HSE06 predicts that Co<sub>3</sub>PtAl<sub>4</sub> (R3) (remark: doubtful) has an enthalpy of mixing ΔH<sub>mix</sub> from the P213 end members PtAl and CoAl of -161.2 meV atom⁻¹.